Computed values

r2SCAN on r2SCAN+rVV10 geometries gives a surface Ta atom (bonded to H and 3 N, and to O of the adsorbate; level with the adsorbate-free surface's top heavy atom; one of 2 alike) beside reacted EtOH (split into C2H5O (on Ta) and H (on Ta)) on bare θ-TaN(0001), ending in Ta (adsorbed at an areal density of 1.12/nm²) (remark: the surface is metastable, as it has a lower form; other products may be lower) an atoms-in-molecules (AIM) charge on Ta in the ground state of 1.13 e and a Bader charge on core-ionised Ta, counting the hole's positive charge of 0.56 e.